Task: estimate the r²SCAN+rVV10 result for the etch step (*CH2)(*O)2SiF + HF(g) + H2O(g) → (*O)2SiF2 + *CH3 + H2O(g) (HF breaking the Si-C back bond, with H2O as the proton's relay; CH2 in place of one of the site's O neighbours) on α-cristobalite SiO2(101) with 4.9 single silanols per nm² (1.63 nm² cell) (remark: this method missed its lab check on barriers).
Answer: activation barrier (from the adsorbed state) 2.12 eV, transition-state energy (relative to the separated reactants) 0.81 eV and reverse barrier (from the adsorbed products) 1.97 eV